r²SCAN predicts that rhombohedral Cu3TeS3F (R3m) (remark: signs depend on the cell's orientation) has a piezoelectric stress coefficient (e15) of 0.25 C/m², a piezoelectric stress coefficient (e22) of 0.10 C/m², a piezoelectric stress coefficient (e31) of 0.10 C/m² and a piezoelectric stress coefficient (e33) of 0.14 C/m².
r2SCAN+rVV10 and r2SCAN predicts that CdZnTeSe (R3m) (remark: signs depend on the cell's orientation) has a piezoelectric stress coefficient (e15) of -0.02 C/m², a piezoelectric stress coefficient (e22) of 0.05 C/m², a piezoelectric stress coefficient (e31) of 0.02 C/m² and a piezoelectric stress coefficient (e33) of 0.06 C/m².
r²SCAN gives Pb4Zr3TiO12 (Pm) (remark: signs depend on the cell's orientation) a piezoelectric stress coefficient (e31) of -2.28 C/m², a piezoelectric stress coefficient (e32) of 1.98 C/m², a piezoelectric stress coefficient (e33) of 5.02 C/m² and a piezoelectric stress coefficient (e35) of -0.19 C/m².
r²SCAN predicts that Ca2GaAlO5 (Ima2) (remark: signs depend on the cell's orientation) has a piezoelectric stress coefficient (e15) of -0.37 C/m², a piezoelectric stress coefficient (e24) of -0.01 C/m², a piezoelectric stress coefficient (e31) of -0.58 C/m², a piezoelectric stress coefficient (e32) of -0.18 C/m² and a piezoelectric stress coefficient (e33) of 0.76 C/m².
r²SCAN gives Na2TiF6 (P321) (remark: signs depend on the cell's orientation) a piezoelectric stress coefficient (e11) of 0.06 C/m² and a piezoelectric stress coefficient (e14) of 0.08 C/m².
r²SCAN gives tetragonal K3Ta(O2)4 (I-42m) (remark: signs depend on the cell's orientation) a piezoelectric stress coefficient (e14) of -0.14 C/m² and a piezoelectric stress coefficient (e36) of -0.69 C/m².
r2SCAN+rVV10 and r2SCAN gives Cu2In2Te3S (C2) (remark: signs depend on the cell's orientation) a piezoelectric stress coefficient (e34) of 0.09 C/m² and a piezoelectric stress coefficient (e36) of 0.03 C/m².
r²SCAN predicts that tetragonal Zr4O5N2 (I4cm) (remark: signs depend on the cell's orientation) has a piezoelectric stress coefficient (e15) of 0.21 C/m², a piezoelectric stress coefficient (e31) of 0.11 C/m² and a piezoelectric stress coefficient (e33) of -0.01 C/m².
r2SCAN+rVV10 and r2SCAN gives Na2ZnSn2S6 (Fdd2) (remark: signs depend on the cell's orientation) a piezoelectric stress coefficient (e15) of 0.13 C/m², a piezoelectric stress coefficient (e24) of -0.43 C/m², a piezoelectric stress coefficient (e31) of 0.02 C/m², a piezoelectric stress coefficient (e32) of -0.23 C/m² and a piezoelectric stress coefficient (e33) of -0.05 C/m².
r2SCAN+U and HSE06 predicts that rhombohedral Ni2InSbO6 (R3) (remark: signs depend on the cell's orientation) has a piezoelectric stress coefficient (e11) of -0.25 C/m², a piezoelectric stress coefficient (e14) of 0.02 C/m², a piezoelectric stress coefficient (e15) of 0.27 C/m², a piezoelectric stress coefficient (e22) of 0.15 C/m², a piezoelectric stress coefficient (e31) of 0.01 C/m² and a piezoelectric stress coefficient (e33) of -0.51 C/m².
r²SCAN predicts that monoclinic TiRhSn (Cm) (remark: signs depend on the cell's orientation) has a piezoelectric stress coefficient (e31) of 0.44 C/m², a piezoelectric stress coefficient (e32) of 0.80 C/m², a piezoelectric stress coefficient (e33) of -0.31 C/m² and a piezoelectric stress coefficient (e35) of -0.17 C/m².
r²SCAN predicts that Mg2GeSiN4 (Pmn21) (remark: signs depend on the cell's orientation) has a piezoelectric stress coefficient (e15) of 0.45 C/m², a piezoelectric stress coefficient (e24) of 0.29 C/m², a piezoelectric stress coefficient (e31) of 0.48 C/m², a piezoelectric stress coefficient (e32) of 0.74 C/m² and a piezoelectric stress coefficient (e33) of -1.30 C/m².
r2SCAN+U and HSE06 gives triclinic MnIn2GaO6 (P1) (remark: signs depend on the cell's orientation) a piezoelectric stress coefficient (e31) of -0.70 C/m², a piezoelectric stress coefficient (e32) of -0.44 C/m², a piezoelectric stress coefficient (e33) of -1.75 C/m², a piezoelectric stress coefficient (e34) of -0.55 C/m², a piezoelectric stress coefficient (e35) of -0.07 C/m² and a piezoelectric stress coefficient (e36) of -0.06 C/m².
r2SCAN and HSE06 gives EuSnF7 (P21) (remark: signs depend on the cell's orientation) a piezoelectric stress coefficient (e14) of -0.03 C/m², a piezoelectric stress coefficient (e16) of 0.15 C/m², a piezoelectric stress coefficient (e21) of 0.30 C/m², a piezoelectric stress coefficient (e22) of 0.30 C/m², a piezoelectric stress coefficient (e23) of 0.10 C/m² and a piezoelectric stress coefficient (e25) of -0.01 C/m².
PBEsol+U gives triclinic MnCrV4O12 (P1) (remark: signs depend on the cell's orientation) a piezoelectric stress coefficient (e11) of 0.06 C/m², a piezoelectric stress coefficient (e12) of 0.08 C/m², a piezoelectric stress coefficient (e13) of -0.16 C/m², a piezoelectric stress coefficient (e14) of -0.01 C/m², a piezoelectric stress coefficient (e15) of 0.16 C/m² and a piezoelectric stress coefficient (e16) of -0.35 C/m².
r²SCAN predicts that rhombohedral InNb3(PO4)6 (R3) (remark: signs depend on the cell's orientation) has a piezoelectric stress coefficient (e11) of 0.04 C/m², a piezoelectric stress coefficient (e14) of -0.07 C/m², a piezoelectric stress coefficient (e15) of 0.08 C/m², a piezoelectric stress coefficient (e22) of 0.07 C/m², a piezoelectric stress coefficient (e31) of 0.19 C/m² and a piezoelectric stress coefficient (e33) of 0.03 C/m².
r2SCAN+rVV10 and r2SCAN predicts that YInTeS (R3m) (remark: signs depend on the cell's orientation) has a piezoelectric stress coefficient (e15) of 0.42 C/m², a piezoelectric stress coefficient (e22) of 0.05 C/m², a piezoelectric stress coefficient (e31) of 1.03 C/m² and a piezoelectric stress coefficient (e33) of 0.30 C/m².
r2SCAN+U and HSE06 predicts that triclinic Fe2ScSnO6 (P1) (remark: signs depend on the cell's orientation) has a piezoelectric stress coefficient (e21) of -0.09 C/m², a piezoelectric stress coefficient (e22) of 0.18 C/m², a piezoelectric stress coefficient (e23) of -0.01 C/m², a piezoelectric stress coefficient (e24) of -0.32 C/m², a piezoelectric stress coefficient (e25) of 0.06 C/m² and a piezoelectric stress coefficient (e26) of -0.07 C/m².
r2SCAN+U and HSE06 gives trigonal SrZnMnF6 (P312) (remark: signs depend on the cell's orientation) a piezoelectric stress coefficient (e14) of -0.02 C/m² and a piezoelectric stress coefficient (e22) of -0.07 C/m².
r2SCAN+U and HSE06 gives orthorhombic SrCo(AsO4)(OH) (P212121) (remark: signs depend on the cell's orientation) a piezoelectric stress coefficient (e14) of -0.07 C/m², a piezoelectric stress coefficient (e25) of -0.01 C/m² and a piezoelectric stress coefficient (e36) of -0.13 C/m².
r2SCAN+rVV10 and r2SCAN predicts that triclinic ZnGaAlTeSe3 (P1) (remark: signs depend on the cell's orientation) has a piezoelectric stress coefficient (e11) of -0.04 C/m², a piezoelectric stress coefficient (e12) of -0.03 C/m², a piezoelectric stress coefficient (e13) of -0.02 C/m², a piezoelectric stress coefficient (e14) of 0.07 C/m², a piezoelectric stress coefficient (e15) of 0.04 C/m² and a piezoelectric stress coefficient (e16) of -0.01 C/m².
r2SCAN+rVV10 and r2SCAN gives triclinic ZnIn2Te2S2 (P1) (remark: signs depend on the cell's orientation) a piezoelectric stress coefficient (e21) of 0.02 C/m², a piezoelectric stress coefficient (e22) of -0.01 C/m², a piezoelectric stress coefficient (e23) of 0.01 C/m², a piezoelectric stress coefficient (e24) of 0.05 C/m², a piezoelectric stress coefficient (e25) of 0.18 C/m² and a piezoelectric stress coefficient (e26) of 0.03 C/m².
r2SCAN+rVV10 and r2SCAN gives monoclinic BeCN2 (Cm) (remark: signs depend on the cell's orientation) a piezoelectric stress coefficient (e11) of -0.22 C/m², a piezoelectric stress coefficient (e12) of 0.05 C/m², a piezoelectric stress coefficient (e13) of 0.01 C/m², a piezoelectric stress coefficient (e15) of -0.03 C/m², a piezoelectric stress coefficient (e24) of -0.15 C/m² and a piezoelectric stress coefficient (e26) of 0.07 C/m².
r²SCAN predicts that Mg2InVN4 (Pmn21) (remark: signs depend on the cell's orientation) has a piezoelectric stress coefficient (e15) of 0.21 C/m², a piezoelectric stress coefficient (e24) of 0.31 C/m², a piezoelectric stress coefficient (e31) of 0.53 C/m², a piezoelectric stress coefficient (e32) of 0.42 C/m² and a piezoelectric stress coefficient (e33) of -1.10 C/m².
r²SCAN gives rhombohedral Cu3NbSe3S (R3m) (remark: signs depend on the cell's orientation) a piezoelectric stress coefficient (e15) of 0.07 C/m², a piezoelectric stress coefficient (e22) of 0.08 C/m², a piezoelectric stress coefficient (e31) of 0.06 C/m² and a piezoelectric stress coefficient (e33) of -0.16 C/m².
r2SCAN+U and HSE06 predicts that Ca2NiMnO6 (P312) (remark: signs depend on the cell's orientation) has a piezoelectric stress coefficient (e14) of 0.22 C/m² and a piezoelectric stress coefficient (e22) of -0.01 C/m².
r²SCAN predicts that monoclinic ordered In0.75Ga0.25N (Cm) (remark: signs depend on the cell's orientation) has a piezoelectric stress coefficient (e31) of 0.55 C/m², a piezoelectric stress coefficient (e32) of 0.05 C/m², a piezoelectric stress coefficient (e33) of -0.52 C/m² and a piezoelectric stress coefficient (e35) of 0.19 C/m².
r2SCAN+rVV10 and r2SCAN predicts that monoclinic B2S2O9 (C2) (remark: signs depend on the cell's orientation) has a piezoelectric stress coefficient (e14) of 0.10 C/m², a piezoelectric stress coefficient (e16) of -0.10 C/m², a piezoelectric stress coefficient (e21) of -0.11 C/m², a piezoelectric stress coefficient (e22) of -0.18 C/m², a piezoelectric stress coefficient (e23) of -0.07 C/m² and a piezoelectric stress coefficient (e25) of 0.00 C/m².
r2SCAN+U+rVV10 and PBEsol+U gives monoclinic W6PCl17 (C2) (remark: signs depend on the cell's orientation) a piezoelectric stress coefficient (e34) of 0.05 C/m² and a piezoelectric stress coefficient (e36) of 0.04 C/m².
r2SCAN+rVV10 and r2SCAN gives cubic Tl3TaS4 (I-43m) (remark: signs depend on the cell's orientation) a piezoelectric stress coefficient (e14) of -0.49 C/m².
r2SCAN+rVV10 and r2SCAN gives monoclinic AgMgInSe3 (Cm) (remark: signs depend on the cell's orientation) a piezoelectric stress coefficient (e11) of 0.25 C/m², a piezoelectric stress coefficient (e12) of -0.11 C/m², a piezoelectric stress coefficient (e13) of -0.14 C/m², a piezoelectric stress coefficient (e15) of -0.08 C/m², a piezoelectric stress coefficient (e24) of 0.13 C/m² and a piezoelectric stress coefficient (e26) of -0.09 C/m².
r²SCAN gives orthorhombic IrPSe (Pca21) (remark: signs depend on the cell's orientation) a piezoelectric stress coefficient (e15) of 0.05 C/m², a piezoelectric stress coefficient (e24) of -0.09 C/m², a piezoelectric stress coefficient (e31) of 0.09 C/m², a piezoelectric stress coefficient (e32) of -0.24 C/m² and a piezoelectric stress coefficient (e33) of 0.04 C/m².